Simulation summary

Within DFT (r2SCAN), O6 Sr3 Tc1 in P2₁/c (remark: the magnetic order is undecided) is found to have a maximum atomic magnetic moment μ_max of 0.55 μB, a saturation magnetisation μ_0M_s of 0.08 T, an absolute spin polarisation at the Fermi level of 100 % and a ferromagnetic stabilization energy relative to the lowest competing magnetic order of 2 meV per magnetic atom.
Within DFT (r2SCAN), GdPdPb in P-62m (remark: the magnetic order is undecided) is found to have a maximum atomic magnetic moment μ_max of 7.11 μB, a saturation magnetisation μ_0M_s of 0.00 T, an absolute spin polarisation at the Fermi level of 0.00 % and a ferromagnetic stabilization energy relative to the lowest competing magnetic order of -2 meV per magnetic atom.
S2 Sc3 in R3̄m was studied in DFT (r2SCAN) (remark: the magnetic order is undecided), where its maximum atomic magnetic moment μ_max equals 0.23 μB, its saturation magnetisation μ_0M_s equals 0.12 T, its absolute spin polarisation at the Fermi level equals 38 % and its ferromagnetic stabilization energy relative to the lowest competing magnetic order equals 5 meV per magnetic atom.
Within r²SCAN+U, Li4 Ni3 O16 Sb2 Sn3 in Cm is found to have a maximum atomic magnetic moment μ_max of 1.68 μB, a saturation magnetisation μ_0M_s of 0.00 T and a ferromagnetic stabilization energy relative to the lowest competing magnetic order of -4 meV per magnetic atom.